According to r²SCAN+rVV10, CuMnI₃ [C222₁, orthorhombic] has a magnetic moment per atom of 0.00 Bohr magnetons per atom.
At the r2SCAN meta-GGA level, V₄IrPtB₄ [Pmmm, orthorhombic] shows a magnetic moment per atom of 0.01 Bohr magnetons per atom.